First-principles data

compound; symmetry; system; functional; result; experiment
tetragonal ZrSiO4; I4_1/amd; C substitutional on Si (CSi), x_C = 25%; HSE; "calculated widest gap near the Fermi level 5.997 eV; calculated gap between filled and empty levels 5.997 eV"; undoped ZrSiO4 (body-centred tetragonal, I41/amd): band gap = 6.5 eV (approximate experimental value)
hexagonal Zr-Pt-Au-Al compound Zr3Pt2AuAl3 (10-10); P-62m; 11.8-Å-thick slab; HSE; density of states within about 0.2 eV of the Fermi level 0.374 states/eV per atom; -
orthorhombic Cd2GeAs4; Pnma; Li substitutional on As (LiAs) (4-fold site), 1-in-16 replacement; GGA-PBEsol; substitution energy 0.31 eV; -
cubic SiC2N4; Pn-3m; -; GGA-PBEsol; volume 21.3 Å³ per atom; -